DFT results

[DFT (r2SCAN)] TaHfC2 (P4/mmm), (100) facet, a half layer of HfC termination above TaC: tensile surface stress averaged over directions = 1.6 N/m
[DFT (r2SCAN)] W2Sr2N5 (C2/m), (100) facet, N termination above W: tensile surface stress averaged over directions = 3.8 N/m
[DFT (r2SCAN)] Sr3In4Pb (Cmcm), (100) surface, ending in Sr3In4Pb over Sr3In4Pb: tensile surface stress averaged over directions = 0.5 N/m
[r2SCAN+rVV10] ordered In0.875Al0.125P (F-43m), (100) facet, a half layer of In termination above 4 P: tensile surface stress averaged over directions = 0.1 N/m
[DFT (r2SCAN)] HoZn3 (Pnma), (001) surface, ending in Ho over Zn: tensile surface stress averaged over directions = 0.5 N/m
[DFT (r2SCAN)] L12 Rh3Nb, (110) facet, a half layer of Rh termination above NbRh: tensile surface stress averaged over directions = 1.5 N/m
[DFT (r2SCAN)] rock-salt AgCl, (311) facet, a half layer of Cl termination above Ag: tensile surface stress averaged over directions = 0.2 N/m
[DFT (r2SCAN)] MgCuLaS3 (P21/m), (001) facet, S termination above MgS: tensile surface stress averaged over directions = 2.2 N/m